DFT results

When RbAuClF2 (space group C2/m, No. 12) is calculated with PBEsol, the G_VRH is 3.65 GPa, the E_VRH is 9.74 GPa, the highest Γ-point phonon frequency of the simulation cell is 581.5 1/cm, the Poisson's ratio (Voigt–Reuss–Hill average) is 0.335, the polycrystalline longitudinal sound velocity is 1.737 km/s and the speed of sound (shear waves, polycrystal) is 0.866 km/s.

We ran SevenNet-0 (machine-learned potential) on NiZnAl4 (space group I41/amd) and found that its G_VRH is 24.60 GPa, its E_VRH is 67.25 GPa, its c11 is 100.2 GPa, its c12 is 77.31 GPa, its c13 is 66.94 GPa and its c33 is 138.2 GPa.

We ran SevenNet-l3i5 (machine-learned potential) on Hf2Ta3VC6 (space group P-3m1) and found that its G_VRH is 164.6 GPa, its E_VRH is 417.4 GPa, its c11 is 505.6 GPa, its c12 is 186.6 GPa, its c13 is 206.8 GPa and its c33 is 485.5 GPa.

When TiNbSi4 (space group F222) is calculated with PET-OMat-S (machine-learned potential), the G_VRH is 116.1 GPa, the E_VRH is 279.4 GPa, the Poisson's ratio (Voigt–Reuss–Hill average) is 0.203, the polycrystalline longitudinal sound velocity is 8.029 km/s, the speed of sound (shear waves, polycrystal) is 4.902 km/s and the Θ_D (elastic) is 661.0 K.

When Pb2Sn2S3Se (space group R-3m) is calculated with PBEsol, the G_VRH is 32.77 GPa, the E_VRH is 82.94 GPa, the c11 is 100.2 GPa, the c12 is 30.44 GPa, the c13 is 46.03 GPa and the c33 is 85.30 GPa.

When Hf2NSe (space group R3m, No. 160) is calculated with MACE-MPA-0 (machine-learned potential), the G_VRH is 86.52 GPa, the E_VRH is 221.6 GPa, the c11 is 270.0 GPa, the c12 is 103.8 GPa, the c13 is 114.3 GPa and the c33 is 315.2 GPa.

When TaNb2P3 (space group Imm2, No. 44) is calculated with SevenNet-l3i5+D3(BJ) (machine-learned potential), the G_VRH is 105.1 GPa, the E_VRH is 267.7 GPa, the Poisson's ratio (Voigt–Reuss–Hill average) is 0.274, the polycrystalline longitudinal sound velocity is 6.416 km/s, the speed of sound (shear waves, polycrystal) is 3.583 km/s and the Θ_D (elastic) is 475.9 K.

We ran MACE-MPA-0 (machine-learned potential) on LaCuAl2Ga (space group I4mm, No. 107) and found that its G_VRH is 51.25 GPa, its E_VRH is 125.4 GPa, its c11 is 135.6 GPa, its c12 is 33.10 GPa, its c13 is 55.38 GPa and its c33 is 122.7 GPa.

We ran PET-OMAD-S (machine-learned potential) on Cd4As5P3 (space group P2) and found that its G_VRH is 21.52 GPa, its E_VRH is 55.53 GPa, its highest Γ-point phonon frequency of the simulation cell is 364.8 1/cm, its ΔE_mix vs. I4122 CdAs2 and I4122 CdP2 is 16.89 meV atom⁻¹, its Poisson's ratio (Voigt–Reuss–Hill average) is 0.290 and its polycrystalline longitudinal sound velocity is 3.675 km/s.

We ran SevenNet-0 (machine-learned potential) on TaAsS (space group P21/c, No. 14) (remark: doubtful: it relaxed to a cell whose proportions differ from the given one's by over 8%) and found that its G_VRH is 22.53 GPa, its E_VRH is 63.25 GPa, its Poisson's ratio (Voigt–Reuss–Hill average) is 0.403, its polycrystalline longitudinal sound velocity is 3.940 km/s, its speed of sound (shear waves, polycrystal) is 1.585 km/s and its Θ_D (elastic) is 204.8 K.

When MgCd4O5 (space group I-4, No. 82) is calculated with MACE-MPA-0 (machine-learned potential), the G_VRH is 22.89 GPa, the E_VRH is 63.63 GPa, the c11 is 119.6 GPa, the c12 is 79.40 GPa, the c13 is 89.30 GPa and the c33 is 112.4 GPa.

We ran PET-OMat-S (machine-learned potential) on Pd2NiGa (space group P4/mmm, No. 123) and found that its G_VRH is 57.75 GPa, its E_VRH is 154.8 GPa, its c11 is 228.3 GPa, its c12 is 123.2 GPa, its c13 is 140.3 GPa and its c33 is 194.9 GPa.

When SrMgAg2AlIn (space group C2/m, No. 12) is calculated with PET-MAD-S 1.6 (machine-learned potential), the G_VRH is 23.67 GPa, the E_VRH is 61.22 GPa, the highest Γ-point phonon frequency of the simulation cell is 277.0 1/cm, the ΔE_mix vs. P-3m1 SrMgAg2In2 and P-3m1 SrMgAg2Al2 is 0.222 meV atom⁻¹, the Poisson's ratio (Voigt–Reuss–Hill average) is 0.293 and the polycrystalline longitudinal sound velocity is 3.826 km/s.

We ran LDA on PbGaAlTe4 (space group P4/nbm) and found that its G_VRH is 17.95 GPa, its E_VRH is 45.93 GPa, its c11 is 47.19 GPa, its c12 is 30.19 GPa and its c13 is 20.07 GPa.

We ran PET-OMAD-S (machine-learned potential) on La2LiZnSi2 (space group P-6m2, No. 187) and found that its G_VRH is 37.14 GPa, its E_VRH is 93.59 GPa, its c11 is 124.6 GPa, its c12 is 37.19 GPa, its c13 is 47.34 GPa and its c33 is 80.31 GPa.

We ran PET-MAD-S 1.6 (machine-learned potential) on Ga7P2Bi3Sb2 (space group R3m, No. 160) and found that its G_VRH is 30.46 GPa, its E_VRH is 76.04 GPa, its c11 is 92.34 GPa, its c12 is 30.28 GPa, its c13 is 25.27 GPa and its c33 is 106.8 GPa.

We ran PET-MAD-S 1.6 (machine-learned potential) on Na2Be2SbAs (space group P-6m2, No. 187) (1/1 SL) and found that its G_VRH is 29.19 GPa, its E_VRH is 69.81 GPa, its highest Γ-point phonon frequency of the simulation cell is 604.6 1/cm, its Poisson's ratio (Voigt–Reuss–Hill average) is 0.196, its polycrystalline longitudinal sound velocity is 4.732 km/s and its speed of sound (shear waves, polycrystal) is 2.911 km/s.

When NiSnO3 (space group R3c) is calculated with PBEsol (remark: not the ground state), the G_VRH is 80.57 GPa, the E_VRH is 211.4 GPa, the c11 is 310.2 GPa, the c12 is 150.2 GPa, the c13 is 137.2 GPa and the c33 is 238.2 GPa.

When Ir2Rh3Al5 (space group P4/mmm, No. 123) is calculated with MACE-MPA-0 (machine-learned potential), the G_VRH is 107.2 GPa, the E_VRH is 277.3 GPa, the c11 is 345.3 GPa, the c12 is 163.7 GPa, the c13 is 168.7 GPa and the c33 is 327.8 GPa.

We ran MACE-MPA-0 (machine-learned potential) on CuInSiSe4 (space group I-4) and found that its G_VRH is 15.95 GPa, its E_VRH is 41.08 GPa, its c11 is 48.46 GPa, its c12 is 17.62 GPa, its c13 is 28.60 GPa and its c33 is 44.74 GPa.

We ran PET-OMAD-S (machine-learned potential) on Sc6Sn2SiTe3 (space group C2/m) and found that its G_VRH is 36.93 GPa, its E_VRH is 93.45 GPa, its highest Γ-point phonon frequency of the simulation cell is 314.3 1/cm, its ΔE_mix vs. R-3m Sc2SiTe and R-3m Sc2SnTe is 7.200 meV atom⁻¹, its Poisson's ratio (Voigt–Reuss–Hill average) is 0.265 and its polycrystalline longitudinal sound velocity is 4.656 km/s.

We ran PBEsol on In4Ga2Sb5As (space group P3m1, No. 156) and found that its G_VRH is 22.82 GPa, its E_VRH is 58.87 GPa, its c11 is 79.96 GPa, its c12 is 31.43 GPa, its c13 is 27.10 GPa and its c33 is 88.61 GPa.

When Ru2IrCuAl2 (space group F222, No. 22) is calculated with PET-OMAD-S (machine-learned potential), the G_VRH is 64.81 GPa, the E_VRH is 176.0 GPa, the Poisson's ratio (Voigt–Reuss–Hill average) is 0.358, the polycrystalline longitudinal sound velocity is 5.392 km/s, the speed of sound (shear waves, polycrystal) is 2.535 km/s and the Θ_D (elastic) is 352.1 K.

We ran EAM (force field) on TiMo2 (space group Fd-3m) and found that its G_VRH is 69.69 GPa, its E_VRH is 182.8 GPa, its c11 is 251.5 GPa, its c12 is 116.3 GPa, its c44 is 71.14 GPa and its Poisson's ratio (Voigt–Reuss–Hill average) is 0.311.

When SrSbAsO6 (space group P312, No. 149) is calculated with PBEsol, the G_VRH is 53.20 GPa, the E_VRH is 137.2 GPa, the c11 is 249.3 GPa, the c12 is 111.9 GPa and the c13 is 55.02 GPa.

When Ta10PdPt (space group C2/m, No. 12) is calculated with PET-OMAD-S (machine-learned potential), the G_VRH is 60.74 GPa, the E_VRH is 165.5 GPa, the highest Γ-point phonon frequency of the simulation cell is 182.4 1/cm, the Poisson's ratio (Voigt–Reuss–Hill average) is 0.362, the polycrystalline longitudinal sound velocity is 4.059 km/s and the speed of sound (shear waves, polycrystal) is 1.885 km/s.

We ran WC on BaCaMo2O8 (space group I-4) and found that its G_VRH is 27.99 GPa, its E_VRH is 74.26 GPa, its highest Γ-point phonon frequency of the simulation cell is 887.5 1/cm, its Poisson's ratio (Voigt–Reuss–Hill average) is 0.327, its polycrystalline longitudinal sound velocity is 4.815 km/s and its speed of sound (shear waves, polycrystal) is 2.443 km/s.

When PtZnAg2 (space group P-6m2, No. 187) is calculated with SevenNet-0 (machine-learned potential), the G_VRH is 24.84 GPa, the E_VRH is 69.69 GPa, the c11 is 178.9 GPa, the c12 is 125.2 GPa, the c13 is 87.32 GPa and the c33 is 140.4 GPa.

We ran PET-MAD-S 1.6 (machine-learned potential) on HfTiCN (space group P-6m2, No. 187) and found that its G_VRH is 147.1 GPa, its E_VRH is 364.8 GPa, its c11 is 469.4 GPa, its c12 is 129.7 GPa, its c13 is 105.4 GPa and its c33 is 484.5 GPa.

When InBiTe2 (space group R3m) is calculated with LDA, the G_VRH is 17.04 GPa, the E_VRH is 43.89 GPa, the c11 is 49.22 GPa, the c12 is 20.49 GPa, the c13 is 26.72 GPa and the c33 is 71.01 GPa.

We ran PET-OMAD-S (machine-learned potential) on RbLiMgS2 (space group I-4m2) and found that its G_VRH is 16.38 GPa, its E_VRH is 40.76 GPa, its c11 is 68.27 GPa, its c12 is 9.10 GPa, its c13 is 12.57 GPa and its c33 is 39.77 GPa.

When NaLi2Sb (space group R3m, No. 160) is calculated with MACE-MPA-0 (machine-learned potential), the G_VRH is 15.30 GPa, the E_VRH is 37.61 GPa, the c11 is 72.72 GPa, the c12 is 19.19 GPa, the c13 is 5.31 GPa and the c33 is 29.07 GPa.